Q: What does HSE06 give for monoclinic KScH2As2O8 [C2/c, No. 15]?
A: The calculated band gap Eg is 6.2 eV.

Q: What does HSE06 give for cubic Fr2RbYbF6 [Fm-3m, No. 225]?
A: The calculated band gap Eg is 6.8 eV.